Calculations on Ni3RuY4 (P4/mmm, no. 123) with DFT (r2SCAN) yield an elastic constant (C11) of 178 GPa, an elastic constant (C12) of 51.7 GPa, an elastic constant (C13) of 59.7 GPa, an elastic constant (C33) of 163 GPa, an elastic constant (C44) of 36.8 GPa and an elastic constant (C66) of 35.3 GPa.
Calculations on Zr4Ga3 (P6/mmm) with DFT (r2SCAN) yield a reflectance (450 nm) of 49 %, a reflectance (550 nm) of 57 %, a reflectance (633 nm) of 55 % and a reflectance (650 nm) of 55 %.
Calculations on AtHRa (P4/nmm, no. 129) with r2SCAN+rVV10 shifted to the HSE06 gap yield an onset of direct absorption at 1 per μm of 4.12 eV, a calculated onset above band gap of 0.46 eV, an onset of direct absorption at 10 per μm of 4.72 eV, a direct absorption at 589 nm of 0.00 per μm and an efficiency of an ideal solar cell 0.5 μm thick by direct absorption of 0.0 %.
With DFT (r2SCAN), we obtain for P3Pt7ScSr2 (I-4m2, no. 119) an elastic constant (C11) of 224 GPa, an elastic constant (C12) of 109 GPa, an elastic constant (C13) of 118 GPa, an elastic constant (C33) of 242 GPa, an elastic constant (C44) of 77.1 GPa and an elastic constant (C66) of 43.6 GPa.
With DFT (r2SCAN), we obtain for Ca2MnIr3Ga4 (P-4m2) a nearest neighbours (Ir–Ga) of 2.48 Å, a nearest neighbours (Mn–Ga) of 2.55 Å and a nearest neighbours (Ca–Ir) of 3.11 Å.
Calculations on SiTe4Y5 (I4/m, no. 87) with r2SCAN+rVV10 yield a volume of 28.3 Å³/atom.
With DFT (r2SCAN), we obtain for RhSi2 (Cmce, no. 64) a formation energy of -0.49 eV/atom.
Calculations on Li2AgNbS4 (Pmn21) with DFT (r2SCAN) yield an electrons per atom (filled shells, Ag 4d) of 9.8, a band centre from the valence band top (filled shells, Ag 4d) of -2.61 eV, an electrons per atom (filled shells, Nb 4d) of 3.8, an electrons per atom (filled shells, S 3p) of 4.8 and a band centre from the valence band top (filled shells, S 3p) of -2.08 eV.
With DFT (r2SCAN), we obtain for InO12Pu3Tl2 (C2, no. 5) a nearest neighbours (Pu–O) of 1.88 Å, a nearest neighbours (In–O) of 2.11 Å and a nearest neighbours (Tl–O) of 2.70 Å.
With DFT (r2SCAN), we obtain for GaPd4Sc (C2/m, no. 12) a calculated band gap of 0.00 eV.
Calculations on AlO6Y3 (R-3, no. 148) with DFT (r2SCAN) yield a shear modulus of 70.5 GPa, a Young's modulus of 185 GPa, a Poisson ratio of 0.31, a density of 4.96 g/cm³, a hydrostatic bulk modulus of 162 GPa and a universal anisotropy index of 0.47.
With DFT (r2SCAN), we obtain for B3HoLi6O9 (P2_1/c, no. 14) a formation energy of -2.68 eV/atom.
Calculations on C18H20N2O4S2 (P-1, no. 2) with r2SCAN+rVV10 yield an elastic constant (C44) of 16.9 GPa, an elastic constant (C55) of 7.3 GPa, an elastic constant (C66) of 14.8 GPa, an elastic constant (C14) of -5.7 GPa, an elastic constant (C15) of -0.9 GPa and an elastic constant (C16) of 2.7 GPa.
With hybrid DFT (HSE06), we obtain for Tl3TmBi2Se6 (C2/m) (remark: 4f levels left out) a calculated band gap of 1.18 eV.
Calculations on Zr5As2Te4 (R-3m) with r2SCAN+rVV10 yield a shear modulus of 33.5 GPa, a Young's modulus of 84.7 GPa, a Poisson ratio of 0.26, a density of 6.91 g/cm³, a hydrostatic bulk modulus of 58.5 GPa and a universal anisotropy index of 0.43.
Calculations on Ca2CuGe6 (Amm2, no. 38) with DFT (r2SCAN) yield a mean Bader basin volume (Ca) of 13.8 Å³, a mean Bader basin volume (Cu) of 15.4 Å³ and a mean Bader basin volume (Ge) of 23.4 Å³.